## alpha-quartz SiO2 (P3221), V migration by the interstitial mechanism, path: the lowest for long-range travel along one line, charge +2
r2SCAN meta-GGA results
remark: not checked against measurements
migration barrier: 0.55 eV
migration volume (positive if pressure raises the barrier): -1.1 Å3

## H-terminated Si(100)-(2×1) (one H per dimer atom), C atom (in C4H10Al; bonded to 2 H, C and Al; one of 2 alike) of the adsorbed product of the step Si-H* + AlEt3 → Si-AlEt2* + C2H6, adsorbed at an areal density of 0.85/nm²
HSE06 ΔSCF on r2SCAN+rVV10 geometries results
remark: not checked against measurements; the product may have lower forms
C 1s binding energy minus that of C with bonds to 2 H, C and Al in triethylaluminium vapour: -1.04 eV

## 4H-SiC (P63mc), interstitial C next to interstitial H, 4H polytype, charge -1, C1 symmetry, local vibrational mode: the 7th highest of 7 found about its light atoms, in a phonon gap
r2SCAN meta-GGA results
remark: its lab check passed, but had no case like this; further local modes may be missing
Δω_harm (¹²C→¹³C at defect C): -3.4 cm^-1

## gas-phase reaction GaCl3(C2H4) → GaCl3 + C2H4
PBE0-D3(BJ) results
d_reactant(Ga-C), leaving ligand: 2.570 Å
summed Wiberg-Mayer bond order to the departing ligand: 0.31
Q_Bader(L), L = leaving ligand, reactant geometry: 0.13 e
bond snapping energy (electronic, unrelaxed fragments): 74 kJ mol⁻¹

## interstitial hydrogen in amorphous InGaZnO4 quenched at 3 K/ps, mean of the samples
DD-PBE0 + transition-state theory with r2SCAN prefactors results
remark: a learned potential made the glass; the activation energy is too high, to judge by measurements
log10 of the defect diffusion coefficient in cm²/s for charge state +1 at 100 °C: -18.1
log10 of the defect diffusion coefficient in cm²/s for charge state +1 at 200 °C: -14.6
log10 of the defect diffusion coefficient in cm²/s for charge state +1 at 300 °C: -12.2
log10 of the defect diffusion coefficient in cm²/s for charge state +1 at 400 °C: -10.6

## amorphous hydrogenated carbon (a-C:H) containing 36 at.% hydrogen (C96H54 model), one H2O molecule, diffusion bottleneck of a single cell, 21-atom C ring, center 1.31 Å from the nearest atom of the guest-free host, shortest contact d(H–C) = 1.73 Å
r2SCAN on r2SCAN+rVV10 geometries results
remark: not checked against measurements; the glass is a bond-switching model; for the intact gas, which may also react with the glass
permeation barrier (highest point on the lowest-barrier path through the glass, relative to the free gas): 1.05 eV
migration energy Em (deepest site to the peak of the lowest-barrier path across the glass): 1.40 eV

## sapphire (alumina), H(i)–H(i) complex, charge 0, Ci symmetry, local vibrational mode: the 2nd highest of 5, mainly a rattling of the whole H2 molecule
HSE06 at r2SCAN's lattice results
ω_harm: 1267 cm^-1

## the gas-phase ion-pair formation e⁻ + IrCp(C2Me2) → Ir(C2Me2)⁺ + Cp⁻ + e⁻, C2Me2: 2-butyne
ωB97M-V//ωB97X-D3(BJ) results
remark: not checked against measurements; a ground state's spin is unsure
0 K thermochemical threshold energy: 10.03 eV

## amorphous In-Ga-Zn oxide (In:Ga:Zn = 4:1:1), Ga atom (bonded to 4 O; to 5 O without the defect; 2.95 Å from the defect) at an O vacancy holding one H (charge -1; as H on metal; the missing O was bonded to 1 In and 2 Ga; nearest metals Zn at 1.7 Å, In at 1.8 Å, In at 2.3 Å, In at 2.4 Å and Ga at 3.5 Å)
r2SCAN meta-GGA results
remark: not checked against measurements; a learned potential made the glass; metals trap two of the electrons, and in HSE06 such forms are almost never as stable as charge +1; without the cell's charged background, about 0.2 eV higher per unit of positive charge; with the core hole its sign may differ
Ga 1s binding energy shift in the initial-state approximation, relative to the Ga mean in the pristine film: 0.25 eV
initial-state Ga 1s core-level shift (CLS) from the same atom's binding energy in the pristine structure: 0.13 eV

## HF + SiH4 reaction yielding SiH3F + H2 in water, non-ionized species at 1 mol·L⁻¹ in pure water, solvent not modeled explicitly
PBE0-D3(BJ)/SMD//B3LYP-D4 results
remark: checked against only a few measurements; the continuum hydrates HF too weakly
ΔG of reaction (25 °C): -78.3 kJ mol⁻¹

## a-InGaZnO (In:Ga:Zn = 1:3:2), O vacancy (charge +1; the missing O was bonded to 2 In, 1 Ga and 1 Zn; nearest metals In at 2.0 Å, In at 2.0 Å, Ga at 2.2 Å, Zn at 2.5 Å and Zn at 3.6 Å)
HSE06 on r2SCAN geometries results
remark: not checked against measurements; a learned potential made the glass; this form is never the stable one in HSE06
overall ESR hyperfine broadening from In, Ga and H nuclei (standard deviation σ): 427.0 mT
standard deviation of the complete electron paramagnetic resonance line shape from hyperfine coupling to all indium, gallium and hydrogen nuclei but the single largest contributor: 109.4 mT
spin delocalization (participation ratio, fraction of the ~170-atom cell): 0.040

## breakdown of CH3N(CH)CH already adsorbed on iridium (111) into CH3NCH* and CH*
rev-vdW-DF2 results
remark: not checked against measurements
reaction energy for separately adsorbed reactants and products: -0.58 eV

## interstitial O in a heterostructure of monoclinic HfO2(001) between TaC(001) electrodes, at a distance of 7.9 Å from the surface atomic plane of the electrode at interface 1, within monoclinic HfO2, areal concentration 7.5×10¹³ cm⁻²
r2SCAN meta-GGA results
remark: one site in one model; the defect moves or rebonds away from this site
charge state adopted at the electrode's Fermi energy: -2 e
Bader electrons gained by the electrode from the defect: -0.80
net Bader charge of the O atom: -1.33 e
shortest bond length of the O atom, to Hf: 2.03 Å

## MoSi2 (molybdenum disilicide) (I4/mmm), (1 1 1) surface, Si atom 0.87 Å below the outermost atom of a relaxed 16.3 Å thick C11b slab, (1×1) surface unit cell, cleaved between layers 0.37 Å apart, silicon-terminated top and bottom
r2SCAN meta-GGA results
outward relaxation relative to the bulk-terminated position: -0.07 Å
magnitude of the lateral shift from the unrelaxed bulk position: 0.03 Å
partial charge from Bader analysis: -0.19 e
d_min(Si-Si): 2.374 Å

## isolated Cu adatom on C2/m-phase CuAl(110) with Al surface termination, most stable ideal bulk termination, β = 125° cell setting
r2SCAN meta-GGA results
remark: this method missed its lab check on pure metals' adatoms; its lowest form is Cu on Al's site plus Al adatom; a lower path may exist; this ideal face wouldn't be stable in equilibrium
Em⊥, migration barrier perpendicular to the [1-10] direction: 0.78 eV
E_f + Em, diffusion ⊥ [1-10], stoichiometric, 300 °C: 1.02 eV
migration barrier across [1-10] relative to the lowest metastable state on the path: 0.63 eV

## isolated Be⁰–Y⁰ atom pair, lowest state found, a positive value means Y is the positive end of the dipole
scalar-relativistic r2SCAN results
net electric dipole at a pair distance of 0.8 Å: 3.68 D
net electric dipole at a pair distance of 0.9 Å: 4.21 D
net electric dipole at a pair distance of 1 Å: 4.60 D
net electric dipole at a pair distance of 1.1 Å: 4.85 D
net electric dipole at a pair distance of 1.2 Å: 4.95 D
net electric dipole at a pair distance of 1.3 Å: 4.88 D

## gas-phase reaction WOBr3 → WBr3 + O
a collision-limit estimate on PBE0-D3(BJ) with Lindemann falloff results
remark: not checked against measurements
log₁₀ kub (s⁻¹), upper bound at T = 300 °C and p(N2) = 100 Pa: -43.0

## gas-phase dissociative ionization e⁻ + nPrOH → nPr⁺ (rearranged) + OH + 2 e⁻, parent molecule: 1-propanol
B2GP-PLYP-D3(BJ)//ωB97X-D3(BJ) results
remark: this method's mean absolute error is over its lab check's limit
0 K thermochemical threshold energy: 11.07 eV

## gas-phase DI channel e⁻ + RhFCl → 2e⁻ + RhCl⁺ + F
PBE0-D3(BJ)//ωB97X-D3(BJ) results
remark: not checked against measurements
0 K thermochemical threshold energy: 12.86 eV

## wet-etch step in which HF in water breaks the Ga-P bond of the GaP cluster model Ga(OH)2(H2O)-PH2, 6 added explicit waters, c(etchant) = 1 mol/L, via initial addition of the new group to the metal
LC-ωPBE-D3(BJ)/SMD//B3LYP-D4 results
remark: this method missed its lab check; the metal has fewer neighbors than in many solids, so may react far more easily than its film; the metal may hold too few waters; ωB97M-V's barriers on metals are below measured ones
ΔG‡(25 °C, largest rise from reactants or any earlier minimum): 56.6 kJ mol⁻¹
log10(k_Eyring/s⁻¹) per bond at 25 °C with 1 mol/L etchant: 2.9

## an isolated pair of neutral B and Na atoms, lowest electronic state found
scalar-relativistic r2SCAN results
HOMO energy at 0.6 Å: -3.86 eV
HOMO energy at 0.7 Å: -3.61 eV
HOMO energy at 0.8 Å: -3.83 eV
HOMO energy at 0.9 Å: -4.06 eV
HOMO energy at 1 Å: -4.22 eV
HOMO energy at 1.1 Å: -4.25 eV

## β-Si3N4(0001) surface with 6.0 NH2/nm² and 6.0 NH/nm², reaction N-H* + Mo(NtBu)2(NMe2)2 → N-Mo(NtBu)2(NMe2)* + HNMe2 (first ligand exchange), surface cell area 1.50 nm²
HSE06-D3(BJ)//r2SCAN+rVV10 results
remark: r2SCAN+rVV10 missed its lab check on barriers
activation energy from the adsorbed state: 0.89 eV
energy of the transition state above the separated reactants: 0.04 eV
energy barrier of the reverse surface reaction, from adsorbed products: 0.61 eV

## Chevrel phase CdMo6S8
r2SCAN meta-GGA results
a_hex: 9.432 Å
hexagonal lattice constant c: 10.831 Å

## CoSi2 (cobalt disilicide) (Fm-3m), nickel diffusion by exchange with a vacancy, on the Co sublattice, in a pair with one Co vacancy
optB86b-vdW on r2SCAN geometries results
remark: the same calculation in r2SCAN missed its lab check; an upper bound
extrinsic diffusion activation energy (fixed vacancy concentration): 2.51 eV

## clean (0001) surface of ruthenium, reaction [C6H6N]* + Ru(PhEt)(Et-chd) → [C6H6N]Ru(PhEt)* + Et-chd (Ru(PhEt)(Et-chd) = (1-ethyl-1,4-cyclohexadiene)(ethylbenzene)ruthenium) at a full inhibitor layer of aniline (bound by aniline → C6H6N* + ½ H2; 1.9 per nm²), 1.57 nm² surface unit cell
rev-vdW-DF2//r2SCAN+rVV10 results
remark: not checked against measurements; from a constrained structure, not a true saddle; the true top may be higher
saddle-point energy relative to the isolated reactants: 0.76 eV
activation barrier from the adsorbed state: 1.70 eV

## uncovered Rh(111) surface, reaction SiH2Cl2 → SiH2Cl* + Cl* (dissociative adsorption), surface cell area 0.99 nm²
RPBE//r2SCAN+rVV10 results
remark: not checked against measurements; its electronic state is in doubt; other bonds change too; r2SCAN+rVV10's magnetism here may be an artefact
E(product) − E(separated reactants): -1.29 eV

## amorphous In-Ga-Zn oxide (In:Ga:Zn = 2:2:1), Ga atom (bonded to 4 O; 3.23 Å from the defect) at interstitial H (charge +1; as a hydroxyl; nearest metals Ga at 2.3 Å, Zn at 2.6 Å, Ga at 2.9 Å, In at 3.1 Å and Ga at 3.2 Å)
r2SCAN meta-GGA results
remark: not checked against measurements; a learned potential made the glass; includes a lasting rearrangement of the glass; without the cell's charged background, about 0.2 eV higher per unit of positive charge; with the core hole its sign may differ
Ga 1s binding energy shift in the initial-state approximation, relative to the Ga mean in the pristine film: 0.52 eV
initial-state Ga 1s core-level shift (CLS) from the same atom's binding energy in the pristine structure: -0.03 eV

## SiF2I* → SiFI* + F* on the Si-terminated tetragonal WSi2(112) surface
optB88-vdW//rev-vdW-DF2 results
remark: not checked against measurements
reaction energy for separately adsorbed reactants and products: -0.21 eV

## gas-phase dissociative ionization e⁻ + TeH(NEtMe) → Te(NEtMe)⁺ + H + 2 e⁻
r2SCAN-D4//ωB97X-D3(BJ) results
remark: not checked against measurements; a ground state's spin is unsure
0 K thermochemical threshold energy: 9.72 eV

## regular near-interface Si–Si bond in SiO2/Si(110) model 2, depth 1.9 Å in Si (interface 2), 1 O + 3 Si coordination
HISS results
remark: one site in one model; shallow levels aren't counted
charge state of lowest formation energy over the whole Si band gap: 0.00 e

## monoclinic hafnium oxide, F(i)–H(i) complex, charge -1, spin 1/2, about C1 symmetry, nucleus: Hf with 7 O at 2.08 to 2.27 Å and 1 H at 2.42 Å, with the most spin
DD-PBE0 on HSE06 geometries results
remark: hardly checked against measurements for such a metal; this charge is never the stable one; the orbital term is left out, and may be large; the isotropic part lacks core polarization
A_iso(¹⁷⁷Hf): -17.1 MHz
b(¹⁷⁷Hf) in A∥ = a + 2b: 6.48 MHz

## gaseous Ga2(C7H13N2)2(Me)4 in the saturated vapor over solid Ga2(C7H13N2)2(Me)4 (C7H13N2 has SMILES CC(C)[N-]C1=NCCC1), molecular crystal, space group P21/c, 2 formula units per primitive cell, hypothetical packing copied from the Al analogue
rev-vdW-DF2 results
remark: this method missed its lab check on differences between like compounds; melting and decomposition are ignored; this method overstates metal-organics' vapor pressures, on average over tenfold; this functional's sublimation energies depend on the pseudopotentials
vapor mole fraction yi at P_sat = 1 Torr: 0.00011